{"formula": "CaMgTe2", "sg": "R-3m", "xc": "r2SCAN+rVV10", "volume [Å³ per atom]": 29}